Task: estimate the HSE06 result for interstitial Ni in zinc-blende GaSb in F-43m (remark: an unsure finite-size correction; a lower state may be missing; this method missed its lab check on levels).
Answer: zero-phonon transition energy for electron capture by the q = +1 defect 0.59 eV, relaxation energy for electron capture in charge state +1 0.14 eV, avg. phonon energy (e⁻ capture at q = +1) 21 meV, lower-bound Huang-Rhys factor for capture of an electron by the defect with charge +1 6.5, configuration-coordinate crossing-point barrier for electron capture by the +1 charge state 0.37 eV and photoluminescence peak energy for radiative recombination of a conduction-band electron with the defect in charge state +1 0.45 eV

Q: What does DD-RSH-CAM give for N_i in gallium(III) phosphide (GaP) (remark: a lower state may be missing; this method missed its lab check on levels)?
A: The E_ZPL (hole capture, initial charge -1) is 1.54 eV, the Franck–Condon shift for hole capture at charge -1 is 0.34 eV, the average phonon energy ⟨ħω⟩ for hole trapping at a defect of charge -1 is 31 meV, the crossing-point barrier for nonradiative multiphonon hole capture by the center in charge state -1 is 1.05 eV, the peak emission energy Eem for hole capture at charge -1 (if radiative) is 1.20 eV and the full width at half maximum of the emission band at 300 K for hole capture at charge -1 is 0.33 eV.

Q: What does DD-RSH-CAM give for P_i in silicon (Si) (remark: a lower state may be missing; a charge may not be stable; this method missed its lab check on levels)?
A: The E_ZPL (hole capture, initial charge 0) is 0.63 eV, the Franck–Condon shift for hole capture at charge 0 is 0.56 eV, the average phonon energy ⟨ħω⟩ for hole trapping at a defect of charge 0 is 18 meV, the Huang–Rhys factor (lower bound) for hole capture in the 0 charge state is 31.4 and the crossing-point barrier for nonradiative multiphonon hole capture by the center in charge state 0 is 0.00 eV.

Q: What does HSE06 give for K on Si's site in 4H-SiC in P63mc (on the 2a site with 4 C neighbours at a mean 1.88 Å)?
A: The zero-phonon transition energy for electron capture by the q = 0 defect is 1.60 eV, the relaxation energy for electron capture in charge state 0 is 0.45 eV, the avg. phonon energy (e⁻ capture at q = 0) is 69 meV, the lower-bound Huang-Rhys factor for capture of an electron by the defect with charge 0 is 6.5, the configuration-coordinate crossing-point barrier for electron capture by the 0 charge state is 0.73 eV and the photoluminescence peak energy for radiative recombination of a conduction-band electron with the defect in charge state 0 is 1.15 eV.

Q: What does r2SCAN with HSE06 band edges give for interstitial Pd in ZrO2 in Pca21 (remark: a lower state may be missing)?
A: The E_ZPL (hole capture, initial charge 0) is 2.82 eV, the Franck–Condon shift for hole capture at charge 0 is 1.44 eV, the average phonon energy ⟨ħω⟩ for hole trapping at a defect of charge 0 is 42 meV, the Huang–Rhys factor (lower bound) for hole capture in the 0 charge state is 34.7, the crossing-point barrier for nonradiative multiphonon hole capture by the center in charge state 0 is 0.33 eV and the full width at half maximum of the emission band at 300 K for hole capture at charge 0 is 0.71 eV.

Task: estimate the DD-RSH-CAM result for Ta_Ti in tetragonal barium titanium oxide (remark: the perfect host is probably unstable at 0 K; this method missed its lab check on levels).
Answer: E_ZPL (hole capture, initial charge 0) 3.56 eV, Franck–Condon shift for hole capture at charge 0 1.11 eV, average phonon energy ⟨ħω⟩ for hole trapping at a defect of charge 0 84 meV, Huang–Rhys factor (lower bound) for hole capture in the 0 charge state 13.1, crossing-point barrier for nonradiative multiphonon hole capture by the center in charge state 0 1.36 eV and peak emission energy Eem for hole capture at charge 0 (if radiative) 2.45 eV

Task: estimate the r2SCAN+rVV10 with HSE06 band edges result for Nb_Hf in 1T-hafnium disulphide (remark: this method missed its lab check on levels).
Answer: E_ZPL (hole capture, initial charge 0) 1.11 eV, Franck–Condon shift for hole capture at charge 0 0.32 eV, average phonon energy ⟨ħω⟩ for hole trapping at a defect of charge 0 35 meV, Huang–Rhys factor (lower bound) for hole capture in the 0 charge state 9.4, crossing-point barrier for nonradiative multiphonon hole capture by the center in charge state 0 0.48 eV and full width at half maximum of the emission band at 300 K for hole capture at charge 0 0.33 eV

Task: estimate the DD-RSH-CAM result for B_O in magnesia (MgO).
Answer: zero-phonon transition energy for electron capture by the q = +4 defect 5.35 eV, relaxation energy for electron capture in charge state +4 1.44 eV, avg. phonon energy (e⁻ capture at q = +4) 85 meV, lower-bound Huang-Rhys factor for capture of an electron by the defect with charge +4 17.0, configuration-coordinate crossing-point barrier for electron capture by the +4 charge state 2.64 eV and photoluminescence peak energy for radiative recombination of a conduction-band electron with the defect in charge state +4 3.91 eV

Q: What does DD-RSH-CAM give for Al_i in cubic ordered InAs0.25P0.75 in P-43m (an ordered alloy) (remark: a lower state may be missing; this method missed its lab check on levels)?
A: The E_ZPL (hole capture, initial charge +2) is 0.71 eV.

Q: What does DD-RSH-CAM give for Hf_Al in aluminum nitride (AlN) (remark: a lower state may be missing; this method missed its lab check on levels)?
A: The E_ZPL (hole capture, initial charge 0) is 5.57 eV, the Franck–Condon shift for hole capture at charge 0 is 1.03 eV, the average phonon energy ⟨ħω⟩ for hole trapping at a defect of charge 0 is 76 meV, the Huang–Rhys factor (lower bound) for hole capture in the 0 charge state is 13.5, the crossing-point barrier for nonradiative multiphonon hole capture by the center in charge state 0 is 5.04 eV and the peak emission energy Eem for hole capture at charge 0 (if radiative) is 4.54 eV.

Task: estimate the r2SCAN with HSE06 band edges result for Ti_i in CuAu-ordered Ga0.5Al0.5As (an ordered alloy) (remark: a lower state may be missing).
Answer: zero-phonon transition energy for electron capture by the q = +2 defect 1.29 eV, relaxation energy for electron capture in charge state +2 0.12 eV, avg. phonon energy (e⁻ capture at q = +2) 29 meV, lower-bound Huang-Rhys factor for capture of an electron by the defect with charge +2 4.1, configuration-coordinate crossing-point barrier for electron capture by the +2 charge state 2.88 eV and luminescence band width at 300 K for capture of an electron by the defect with charge +2 0.19 eV

Task: estimate the HSE06 result for Mo_i in A-type lanthanum(III) oxide (remark: a lower state may be missing; this method missed its lab check on levels).
Answer: zero-phonon transition energy for electron capture by the q = +4 defect 3.07 eV, relaxation energy for electron capture in charge state +4 2.49 eV, avg. phonon energy (e⁻ capture at q = +4) 36 meV, lower-bound Huang-Rhys factor for capture of an electron by the defect with charge +4 69.0 and configuration-coordinate crossing-point barrier for electron capture by the +4 charge state 0.03 eV